Simulation summary

the gas-phase dissociative electron attachment e⁻ + InMe3(NMe3) → InMe2(NMe3) + CH3⁻
functional: r²SCAN-D4//ωB97X-D3(BJ)
remark: not checked against measurements
thermodynamic threshold energy at 0 K: 2.68 eV

amorphous HfO2 on an amorphous InGaZnO4 substrate, added Al atom (bonded to 4 O at 1.74 to 1.82 Å; 6.4 Å into the amorphous InGaZnO4 from the interface) at Al on Ga's site with added H (charge +1; 6.1 Å into the amorphous InGaZnO4 from the interface) in a stack
functional: r²SCAN ΔSCF on HSE06 geometries
remark: atoms' shifts narrowly missed their lab check; one small model of the interface
energy of the Al 2p core level below the valence band maximum (VBM) of amorphous InGaZnO4, calibrated to a single measured line: 72.87 eV

fragmentation of an isolated FeI(CO)3 molecule into FeI(CO)2⁻ and CO upon electron attachment
functional: ωB97M-V//ωB97X-D3(BJ)
remark: not checked against measurements; the double hybrid and the other functionals disagree; a ground state's spin is unsure; spin-contaminated
thermodynamic threshold energy at 0 K: -1.34 eV

Ru at the coincidence interface of Ir(111) with O-terminated α-quartz SiO2(0001), substituting for Ir 3.1 Å from the interface plane, one solute atom per 0.83 nm², matched at 13:4 surface cells, rotated by 13.9°, SiO2 strained by -0.4% and -0.4%
functional: r²SCAN
remark: not checked against measurements; an idealized interface, with no sites tried inside the SiO2; the partner has distorted
impurity segregation energy with respect to the substitutional position in bulk Ir (negative = attractive): -0.09 eV